PBEsol on r2SCAN geometries predicts that Ti-site Cu in amorphous Ti47N33O20 (mean over sites) (remark: not checked against measurements; a learned potential made the glass; only 1 site gave a value; sites were chosen for an easy hop of the host's atom) has a solute–vacancy binding energy for an adjacent Ti vacancy (positive = attraction) of -0.32 eV. r²SCAN gives Ti-site Mg in amorphous Ti47N33O20 (mean over sites) (remark: not checked against measurements; a learned potential made the glass; sites were chosen for an easy hop of the host's atom) a solute–vacancy binding energy for an adjacent Ti vacancy (positive = attraction) of 0.11 eV and an excess activation energy of vacancy-mediated hopping over Ti's own (hop barrier difference less vacancy binding) of -0.73 eV.